First-principles data

SCAN predicts that Ge3Si2C [Cm] has a N(E) within ~0.2 eV of EF of 0.064 states/eV per atom. DFT-r2SCAN gives InNaS [R-3m] an enthalpy of formation of -0.32 eV atom⁻¹. PBEsol+DMFT gives ZrFeRu4 [F-43m] (in the unit cell of ZrFeCo4) a largest screened d-shell local moment in the paramagnetic phase of 2.339 μ_B and a largest equal-time local magnetic moment of any d shell of 2.667 μ_B. DFT-PBEsol gives In4Sn4Bi3Sb [P-43m] (at 1.5 GPa) an average volume per atom of 31.1 Å³ per atom. PET-OMAD-S (machine-learned potential) gives Sn4SSeTe2 [Cmmm] a softest optical mode frequency at q = 0 (negative if unstable) of -81.82 cm-1. DFT-HSE06 predicts that Be2Cd3SSe4 [I-4m2] (-3% equibiaxial strain in (001)) has a calculated Eg (direct) of 1.870 eV, an energy difference ΔE with respect to the unstrained lattice of 10.15 meV/atom and an average in-plane stress (tensile positive) of -2.456 GPa. MGGAC predicts that FeCo2PdN [P4/mmm] has a N(E) within ~0.2 eV of EF of 0.527 states/eV per atom, a spin polarization around the Fermi energy of -76.45 % and a maximum spin magnetic moment on a single atom of 3.097 μ_B. GFN1-xTB (tight binding) gives TiMo2S8 [C2/m] a softest optical mode frequency at q = 0 (negative if unstable) of -77.98 cm-1. r2SCAN+D3(BJ)+SOC gives Hf2Ge [I4/mcm] (-1.5% [110] uniaxial strain) (remark: doubtful) a N(E) within ~0.2 eV of EF of 0.359 states/eV per atom. r2SCAN-L gives Ca3CdO [Pm-3m] an enthalpy of formation of -1.37 eV atom⁻¹. DFT-r2SCAN gives K2AlInSb2 [Cm] a calculated band gap Eg of 0.61 eV. DFT-HSE06 predicts that Ta4SnC2As [P-6m2] has a calculated band gap Eg of 0.00 eV.